According to HSE06 hybrid DFT, a •N≡Si2Ga dangling bond with an added H, near the interface of Si$_{3}$N$_{4}$ on polar-face Al$_{0.25}$Ga$_{0.75}$N (1.1 Å inside a-Si$_{3}$N$_{4}$, from interface 1, the metal face (0001) of Al$_{0.25}$Ga$_{0.75}$N against Si$_{3}$N$_{4}$) (remark: one site in one model; a lower structure may be missing; not checked against measurements) has an E$_{bind}$ of H (isolated-atom reference, positive = stable against loss of the atom), same charge 0 with and without the atom of 4.19 eV, a binding energy with respect to free atomic hydrogen for a mid-gap Fermi level in Al$_{0.25}$Ga$_{0.75}$N (positive means favourable) of 4.07 eV and an E$_{b}$ vs. free H atom (E$_{F}$ = E$_{c}$ of Al$_{0.25}$Ga$_{0.75}$N, > 0 if bound) of 2.21 eV.
According to r2SCAN meta-GGA, C on O's site with added H near the interface of amorphous Al2O3 on β-Ga2O3(-201) (3.4 Å deep, β-Ga$_{2}$O$_{3}$ side of interface 1) (remark: one site in one model; includes a wider rearrangement of the stack; an unsure charge correction; its depth differs with its charge; the passivant doesn't stay bonded at the defect; not checked against measurements) has an E$_{bind}$ of H (isolated-atom reference, positive = stable against loss of the atom), same charge +4 with and without the atom of 1.73 eV and a binding energy (positive if bound) relative to a free H atom (Fermi level at the VBM of β-Ga2O3) of 3.89 eV.
At the r2SCAN meta-GGA level, H-decorated C_Si near the interface of SiO$_{2}$ on Si(001), interface model 3 (depth in Si = 3.6 Å, relative to interface 1) (remark: one site in one model; not checked against measurements) shows an E$_{bind}$ of H (isolated-atom reference, positive = stable against loss of the atom), same charge 0 with and without the atom of 2.13 eV, a dissociation energy to release a free H atom with the Fermi level at the VBM of Si (positive if bound) of 2.13 eV, an E$_{bind}$ (isolated H atom reference, E$_{F}$ = E$_{V}$ + E$_{g}$/2 of Si, > 0 if bound) of 2.13 eV and a binding energy relative to an isolated H atom with the Fermi level at the Si conduction band minimum (positive = bound) of 2.28 eV.
According to HISS, C substituting for O, with H added, near the a-HfO$_{2}$/a-InGaZnO$_{4}$ interface (within non-crystalline InGaZnO$_{4}$, 3.1 Å from interface no. 1) (remark: one site in one model; includes a wider rearrangement of the stack; its depth differs with its charge; not checked against measurements) has an E$_{bind}$ of H (isolated-atom reference, positive = stable against loss of the atom), same charge +2 with and without the atom of 1.29 eV, an E$_{bind}$ of H (isolated-atom reference, positive = stable against loss of the atom), same charge +1 with and without the atom of 4.17 eV and an E$_{bind}$ of H (isolated-atom reference, positive = stable against loss of the atom), same charge 0 with and without the atom of 2.87 eV.
According to HSE06 hybrid DFT, a •N≡Si2Ga dangling bond with an added H, near the interface of Si$_{3}$N$_{4}$ on polar-face GaN (a-Si$_{3}$N$_{4}$/GaN(0001) Ga-face, interface 1, 1.3 Å into the a-Si$_{3}$N$_{4}$) (remark: one site in one model; a lower structure may be missing; not checked against measurements) has a binding energy with respect to free atomic hydrogen for a mid-gap Fermi level in GaN (positive means favourable) of 3.96 eV and an E$_{b}$ vs. free H atom (E$_{F}$ = E$_{c}$ of GaN, > 0 if bound) of 2.35 eV.
According to HISS, a V_O–H pair near the monoclinic HfO$_{2}$(001)/amorphous SiO$_{2}$ heterointerface (5.9 Å from interface 1 in m-HfO$_{2}$) (remark: one site in one model; includes a wider rearrangement of the stack; its depth differs with its charge; not checked against measurements) has an E$_{bind}$ of H (isolated-atom reference, positive = stable against loss of the atom), same charge -1 with and without the atom of 2.97 eV and a binding energy (positive if bound) relative to a free H atom (Fermi level at the CBM of monoclinic HfO2) of 2.84 eV.
According to HISS, C on Si's site with added H near the interface of SiO2 on Si0.75Ge0.25(001) strained to Si (at a depth of 3.5 Å in the Si$_{0.75}$Ge$_{0.25}$ from interface 1) (remark: one site in one model; not checked against measurements) has an E$_{bind}$ of H (isolated-atom reference, positive = stable against loss of the atom), same charge 0 with and without the atom of 2.10 eV, an energy cost of removing the bound H as a free atom with the Fermi energy at the valence band edge E$_{v}$ of Si$_{0.75}$Ge$_{0.25}$ of 2.13 eV, a binding energy with respect to free atomic hydrogen for a mid-gap Fermi level in Si$_{0.75}$Ge$_{0.25}$ (positive means favourable) of 2.10 eV and an E$_{b}$ vs. free H atom (E$_{F}$ = E$_{c}$ of Si$_{0.75}$Ge$_{0.25}$, > 0 if bound) of 2.36 eV.
According to HSE06 hybrid DFT, a near-interface B–H complex (B on the Si site) in Si$_{3}$N$_{4}$/Si(001) (depth in Si = 9.3 Å, relative to interface 1) (remark: one site in one model; not checked against measurements) has an E$_{bind}$ of H (isolated-atom reference, positive = stable against loss of the atom), same charge -1 with and without the atom of 1.15 eV, a dissociation energy to release a free H atom with the Fermi level at the VBM of Si (positive if bound) of 2.44 eV, an E$_{bind}$ (isolated H atom reference, E$_{F}$ = E$_{V}$ + E$_{g}$/2 of Si, > 0 if bound) of 1.88 eV and a binding energy relative to an isolated H atom with the Fermi level at the Si conduction band minimum (positive = bound) of 1.31 eV.